Q: What does ωB97M-V/SMD//B3LYP-D4 with no outer waters give for [Fe(NH3)5(H2O)]³⁺ in aqueous solution (octahedral, doublet)?
A: The HOMO eigenvalue is -11.533 eV, the lowest virtual orbital energy εL (possibly a diffuse state) is -0.816 eV, the continuum solvation energy is -1857.4 kJ/mol and the electric dipole moment μ (centre-of-mass origin) is 1.46 D.

Q: What does transition-state theory on rev-vdW-DF2//r²SCAN+rVV10 give for Mo(CO)6 adsorbed on a full inhibitor layer of acetic acid (bound by AcOH + NH2* → C2H3O2* + NH3; 4.3 per nm²), less one molecule per cell, on a-Si3N4 surface bearing 4.3 NH2 groups and 4.3 NH groups per nm² (1.16 nm² cell, gas at 10 Pa) (remark: not checked against measurements; one patch of a glass that a learned potential made; the slab has a lower form; with estimated vibrations)?
A: The log10 of the equilibrium fractional coverage by the intact molecule at 250 °C, ignoring reactions is -9.0.

Task: estimate the optB88-vdW//rev-vdW-DF2 result for the surface reaction AlHCl_ads → AlCl_ads + H_ads on single-crystal Co(0001) (remark: the same calculation in rev-vdW-DF2 missed its lab check; the saddle is mainly another motion than the bond's breaking).
Answer: activation energy from the adsorbed reactant 0.18 eV

Task: estimate the r²SCAN-D4//ωB97X-D3(BJ) result for the gas-phase dissociative ionization e⁻ + Au(CNMe) → Au + CNMe⁺ + 2 e⁻ (CNMe: methyl isocyanide) (remark: not checked against measurements).
Answer: 0 K thermochemical limit for the reaction 12.42 eV

Task: estimate the PBEsol + Boltzmann transport result for hcp Ru(11-21) with a flat, clean surface (primitive surface cell) (remark: the same calculation in r2SCAN missed its lab check).
Answer: 1 − p, with p the Fuchs specularity parameter (0 for specular reflection) 0.652, ⟨Δρ·d⟩ per surface, average over current directions, thick film 5.66 μΩ cm nm, excess resistivity × film thickness per surface, thick-film limit, for current flow along [1-100] 7.33 μΩ cm nm, excess resistivity × film thickness per surface, thick-film limit, for current flow along [11-2-6] 3.98 μΩ cm nm, diffuse scattering fraction 1 - p before relaxation (0 for specular scattering) 0.628 and excess resistivity × film thickness per surface, thick-film limit, assuming completely diffuse surface scattering 8.69 μΩ cm nm

Q: What does optB88-vdW//r²SCAN+rVV10 give for the reaction O-H* + RuCp2 → O-Ru(C5H5)* + CpH (RuCp2 = bis(cyclopentadienyl)ruthenium) at a full inhibitor layer of butylphosphonic acid (bound by BuPO3H2 + OH* → PC4H10O3* + H2O; 3.4 per nm²) on a-SiO2 (4.1 OH/nm²) (1.45 nm² cell) (remark: not checked against measurements; a structure isn't fully relaxed; from a constrained structure, not a true saddle; one patch of a glass that a learned potential made; the slab has a lower form)?
A: The ETS relative to the separated reactants is 5.69 eV, the reaction barrier from the adsorbed state is 6.72 eV and the shift of the transition-state energy by the inhibitor, inhibited less uninhibited surface, each at its best site is 5.44 eV.

Q: What does scalar-relativistic r²SCAN give for the B–In pair (neutral atoms, isolated) (lowest electronic state found, the interaction energy over the bare nuclei's repulsion) (remark: not checked against measurements)?
A: The screening function of the repulsive pair potential at 0.4 Å is 0.110, the screening function of the repulsive pair potential at 0.45 Å is 0.0915, the screening function of the repulsive pair potential at 0.5 Å is 0.0769, the screening function of the repulsive pair potential at 0.6 Å is 0.0533, the screening function of the repulsive pair potential at 0.7 Å is 0.0363 and the screening function of the repulsive pair potential at 0.8 Å is 0.0250.

Q: What does LAK on r²SCAN geometries give for an H atom (neighbours Ga at 1.53 Å (which has 3 O); nearest O at 2.24 and 2.69 Å) at an O vacancy holding two H (charge 0; as two H on metals; the missing O was bonded to 2 In and 1 Zn; nearest metals In at 2.0 Å, In at 2.1 Å, Zn at 2.2 Å, Ga at 2.9 Å and Zn at 3.3 Å) in amorphous InGaZnO4 cooled from the melt at 3 K/ps (remark: such values missed their lab check, which had only other elements; a learned potential made the glass)?
A: The ²H quadrupolar coupling constant (C_Q) is 0.089 MHz and the η (EFG) is 0.06.

Q: What does RPBE//rev-vdW-DF2 give for AlF_ads + H_ads → Al_ads + HF_ads on aluminum-terminated Al3Ta(110) (remark: a lower path, on which other bonds change too, may exist)?
A: The activation energy relative to the separately adsorbed reactants is 1.61 eV.

Task: estimate the a mean-field microkinetic model on RPBE//rev-vdW-DF2 (worse than guessing on published processes) result for thermal ALD of NiAl on Al/Ni-terminated NiAl(110) from Ni(tmeda)Cl2, then AlI3, then H2 (doses: 10 Pa for 2 s then 100 Pa for 10 s then 100 Pa for 10 s, with 5 s purges, tmeda: tetramethylethylenediamine) (remark: this model missed its lab check; the model has no sink for the precursor's carbon, so any that stays limits growth; the precursor may be bound too weakly, as this method favours another spin; no growth of NiAl; that may be false, as this functional puts deposition too far uphill).
Answer: net Al GPC at 400 °C 0.056 atoms/nm² and net Ni GPC at 400 °C 0.067 atoms/nm²

Task: estimate the RPBE result for diffusion of self-interstitial Al in the plane of the Σ3 (111)/[1-10] symmetric tilt GB in RuAl (CsCl prototype) (remark: not checked against measurements; the defect's lowest form includes an antisite, and might come apart; a path might leave an antisite behind).
Answer: minimum migration barrier over directions, relative to the bulk value 1.23 eV and migration barrier in the easiest direction minus the bulk's, plus the segregation energy -2.55 eV

Task: estimate the ωB97M-V/SMD//B3LYP-D4 result for the silicon nitride wet-etch step in which aqueous HF with H3PO4 breaks the Si-N bond of the model cluster Si(NH2)3-N(SiH3)2 (3 further explicit waters, etchant at 1 mol/L, its parts already together, associative path) (remark: this method missed its lab check; probably overstates the barrier, as another protonated group would leave first; ωB97M-V's Si-N barriers are far below those from measured etch rates).
Answer: gas-phase electronic energy component of the Gibbs free energy of activation at 25 °C 135.0 kJ/mol, continuum solvation correction ΔΔG_solv to the free-energy barrier at 25 °C -4.8 kJ/mol, zero-point correction to the Gibbs free energy barrier at 25 °C -7.9 kJ/mol, thermal enthalpy contribution to the Gibbs free energy of activation at 25 °C 0.5 kJ/mol and −TΔ‡S (25 °C) -1.5 kJ/mol

Task: estimate the DFT (r2SCAN) result for Pt_Ga in β-gallium sesquioxide (space group C2/m) (on the Ga site with 6 O neighbours at a mean 2.00 Å, net spin 1 μB at charge 0 and 0 μB at charge -1) (remark: one charge would lose its carrier to a band; such energies were too low in their lab check).
Answer: vertical optical ionization energy, electron to the conduction band, initial charge state -1 1.12 eV

Q: What does B2GP-PLYP-D3(BJ)//ωB97X-D3(BJ) give for electron-impact ion-pair formation from gas-phase FeBr(CO)4 producing FeBr(CO)3⁻ and CO⁺ (remark: not checked against measurements; the double hybrid and the other functionals disagree; spin-contaminated)?
A: The 0 K thermochemical limit for the reaction is 13.30 eV.

Q: What does DFT (r2SCAN) give for a Zn atom (neighbours O at 1.93, 1.93 and 1.94 Å; nearest metal Zn at 2.88 Å; 1.83 Å from the defect) at an O vacancy (charge +1; the missing O was bonded to 4 Zn; nearest metals Zn at 1.8 Å, Zn at 2.1 Å, Zn at 2.3 Å, Zn at 2.5 Å and Zn at 3.4 Å) in amorphous Ga-Zn-O with Ga:Zn = 1:5 (remark: not checked against measurements; a learned potential made the glass; the isotropic part lacks core polarization; this form is never the stable one in HSE06)?
A: The contact hyperfine coupling to the Zn-67 nucleus is 86.0 MHz, the smallest-magnitude principal value of the ⁶⁷Zn hyperfine tensor is 79.0 MHz, the principal ⁶⁷Zn hyperfine coupling constant of intermediate magnitude is 82.0 MHz and the ⁶⁷Zn hyperfine principal value (largest in magnitude) is 99.0 MHz.

Task: estimate the optB88-vdW//r²SCAN+rVV10 result for the reaction [CH3O]* + Hf(NMe2)4 → NMe2* + [CH3O]Hf(NMe2)3 (Hf(NMe2)4 = tetrakis(dimethylamido)hafnium) at a full inhibitor layer of trimethoxy(propyl)silane (bound by Si(nPr)(OMe)3 → SiC5H13O2* + CH3O*; 1.7 per nm²) on bare TiN(100) (1.78 nm² cell) (remark: not checked against measurements; other bonds change too).
Answer: reaction energy to the adsorbed products, relative to the separated reactants -0.62 eV